First-principles data

Crystal	Symmetry	Case	lab value	Functional	Result
Ti<sub>4</sub>AlC<sub>2</sub>Sb	P-6m2	-	-	DFT (PBEsol)	unit-cell parameter a 3.116 angstrom; lattice parameter c 13.42 angstrom
CdZnTe2	P3m1	under +2% of biaxial strain in the (0001) plane	-	DFT (PBE)	unit-cell parameter a 4.601 angstrom; lattice parameter c 7.333 angstrom
NiAs-type IrSn	P6<sub>3</sub>/mmc	-	a = 3.988, c = 5.567 Å (NiAs type)	DFT (PBE)	unit-cell parameter a 4.026 angstrom; lattice parameter c 5.647 angstrom; mass per unit volume 13.03 g/cc; avg. NN distance r<sub>NN</sub> 2.719 angstrom; shortest interatomic contact 2.719 angstrom
MgScB<sub>4</sub>	Pmmm	-	-	DFT (PBEsol)	unit-cell parameter a 3.107 angstrom; lattice parameter b 3.496 angstrom; lattice parameter c 5.316 angstrom
CoPdNi	P3m1	Ag<sub>Ni</sub> center, 25% Ag	-	DFT (PBEsol)	unit-cell parameter a 2.627 angstrom; lattice parameter c 6.275 angstrom; average bond length at the dopant site (12 nearest neighbors) 2.634 angstrom; volume change per atom 4.205 %
RhCu	P-6m2	-	-	DFT (PBE)	unit-cell parameter a 2.666 angstrom; lattice parameter c 4.316 angstrom; mass per unit volume 10.40 g/cc; avg. NN distance r<sub>NN</sub> 2.651 angstrom; avg. distance from Cu to its 12 NNs 2.658 angstrom
Cd2STe	R3m	-	-	DFT (PBEsol)	unit-cell parameter a 4.339 angstrom; lattice parameter c 21.36 angstrom
GeSi3	Pmn21	-	-	DFT (PBEsol)	unit-cell parameter a 3.882 angstrom; lattice parameter b 7.759 angstrom; lattice parameter c 5.483 angstrom; mass per unit volume 3.155 g/cc; avg. NN distance r<sub>NN</sub> 2.361 angstrom; smallest separation between two non-hydrogen atoms 2.350 angstrom